Simulation summary

crystal & case & theory & remark & result \\
\hline
amorphous InGaZnO4 (cooled at 3 K/ps) & O atom (bonded to 3 Ga; 3.80 Å from the defect) at interstitial H (charge +1; as a hydroxyl; nearest metals Ga at 2.4 Å, In at 2.6 Å, Zn at 2.7 Å, Zn at 2.7 Å and Ga at 2.9 Å) & r2SCAN & such values missed their lab check; a learned potential made the glass & quadrupole coupling C_Q of ¹⁷O 4.73 MHz; field-gradient asymmetry η 0.29 \\
non-crystalline In-Ga oxide of metal composition In:Ga = 1:1 & O atom (bonded to 1 In and 2 Ga; 3.67 Å from the defect) at interstitial H (charge -1; as a hydroxyl; nearest metals Ga at 2.3 Å, In at 2.5 Å, In at 2.8 Å, In at 3.1 Å and In at 3.4 Å) & r2SCAN & such values missed their lab check; a learned potential made the glass; metals trap two of the electrons, and in HSE06 such forms are almost never as stable as charge +1; includes a lasting rearrangement of the glass & quadrupole coupling C_Q of ¹⁷O 6.30 MHz; field-gradient asymmetry η 0.25 \\
non-crystalline In-Zn oxide of metal composition In:Zn = 1:3 & O atom (bonded to 4 Zn; 3.58 Å from the defect) at interstitial H (charge +1; as a hydroxyl; nearest metals Zn at 2.5 Å, Zn at 2.5 Å, Zn at 2.5 Å, Zn at 2.6 Å and Zn at 2.7 Å) & LAK on r2SCAN geometries & such values missed their lab check; a learned potential made the glass & quadrupole coupling C_Q of ¹⁷O 2.49 MHz \\
amorphous In-Ga-Zn oxide (In:Ga:Zn = 1:1:2) & O atom (bonded to 2 In and 1 Ga; 3.54 Å from the defect) at interstitial H (charge -1; as a hydroxyl; nearest metals Ga at 2.4 Å, In at 2.7 Å, In at 2.8 Å, Zn at 3.0 Å and In at 3.0 Å) & r2SCAN & such values missed their lab check; a learned potential made the glass; it may ionize in a larger cell; metals trap two of the electrons, and in HSE06 such forms are almost never as stable as charge +1; includes a lasting rearrangement of the glass & quadrupole coupling C_Q of ¹⁷O 3.80 MHz; field-gradient asymmetry η 0.59 \\
a-InGaZnO (In:Ga:Zn = 1:3:6) & O atom (bonded to 1 Ga and 3 Zn; 2.80 Å from the defect) at interstitial H (charge -1; as H on metal; nearest metals Ga at 1.6 Å, Zn at 2.1 Å, In at 2.7 Å, Zn at 3.2 Å and Ga at 3.3 Å) & HSE06 on r2SCAN geometries & such values missed their lab check; a learned potential made the glass; usually not the lowest form at this charge; includes a lasting rearrangement of the glass & quadrupole coupling C_Q of ¹⁷O 2.63 MHz \\
non-crystalline In-Zn oxide of metal composition In:Zn = 1:1 & O atom (bonded to 1 In and 2 Zn at 1.87 to 2.10 Å), defect-free, melt-quenched sample 4 & HSE06 on r2SCAN geometries & such values missed their lab check; a learned potential made the glass & quadrupole coupling C_Q of ¹⁷O 4.40 MHz \\
amorphous In-Ga-Zn oxide (In:Ga:Zn = 2:1:2) & O atom (bonded to 3 In and 1 Ga at 2.09 to 2.27 Å), defect-free, quenched sample 1 & r2SCAN with semicore states & such values missed their lab check; a learned potential made the glass & quadrupole coupling C_Q of ¹⁷O 3.89 MHz \\
a-InGaZnO (In:Ga:Zn = 2:2:1) & O atom (bonded to 2 Ga and 1 Zn; 2.98 Å from the defect) at interstitial H (charge +1; as a hydroxyl; nearest metals Ga at 2.3 Å, Ga at 2.5 Å, Zn at 2.6 Å, In at 2.7 Å and Zn at 3.2 Å) & HSE06 on r2SCAN geometries & such values missed their lab check; a learned potential made the glass & quadrupole coupling C_Q of ¹⁷O 6.09 MHz \\
non-crystalline In-Ga oxide of metal composition In:Ga = 1:5 & O atom (bonded to 3 Ga; 2.86 Å from the defect) at an O vacancy holding one H (charge +1; as H on metal; the missing O was bonded to 1 In and 3 Ga; nearest metals Ga at 2.0 Å, In at 2.3 Å, Ga at 2.4 Å, Ga at 2.9 Å and In at 3.6 Å) & HSE06 on r2SCAN geometries & such values missed their lab check; a learned potential made the glass & quadrupole coupling C_Q of ¹⁷O 6.02 MHz \\
amorphous In-Ga-Zn oxide (In:Ga:Zn = 2:1:1) & O atom (bonded to 3 Ga; 3.17 Å from the defect) at an O vacancy holding one H (charge -1; as H on metal; the missing O was bonded to 2 Ga and 1 Zn; nearest metals Ga at 1.7 Å, Ga at 1.9 Å, Zn at 2.4 Å, Ga at 2.6 Å and Ga at 3.7 Å) & LAK on r2SCAN geometries & such values missed their lab check; a learned potential made the glass; the structure isn't a minimum in HSE06; metals trap two of the electrons, and in HSE06 such forms are almost never as stable as charge +1 & quadrupole coupling C_Q of ¹⁷O 5.44 MHz \\
a-InGaZnO (In:Ga:Zn = 3:1:1) & O atom (bonded to 3 In and 1 Zn; 3.14 Å from the defect) at an O vacancy (charge 0; the missing O was bonded to 2 In and 2 Zn; nearest metals In at 1.8 Å, Zn at 2.0 Å, Zn at 2.1 Å, In at 2.4 Å and Zn at 3.2 Å) & LAK on r2SCAN geometries & such values missed their lab check; a learned potential made the glass & quadrupole coupling C_Q of ¹⁷O 2.83 MHz \\
amorphous In-Ga-Zn oxide (In:Ga:Zn = 1:2:1) & O atom (bonded to 3 Ga; 3.39 Å from the defect) at interstitial H (charge +1; as a hydroxyl; nearest metals Zn at 2.4 Å, Zn at 2.5 Å, Zn at 2.7 Å, Ga at 3.1 Å and Ga at 3.1 Å) & r2SCAN & such values missed their lab check; a learned potential made the glass & quadrupole coupling C_Q of ¹⁷O 5.49 MHz; field-gradient asymmetry η 0.23 \\